First-principles data

cubic In1 Pd1 [Pm-3m] by r2SCAN with spin–orbit coupling + Boltzmann transport (remark: the same calculation in r2SCAN missed its lab check) => carrier mean free path of the electrons at 295 K, as the ρλ product over the electron-phonon resistivity 8.66 nm, current-weighted average mean free path of electrons at 295 K 9.73 nm
surface decomposition of CH2OH* to HCHO* + H* on the Al termination of RuAl(100) by RPBE//rev-vdW-DF2 (remark: not checked against measurements) => reaction energy with each species adsorbed separately -0.34 eV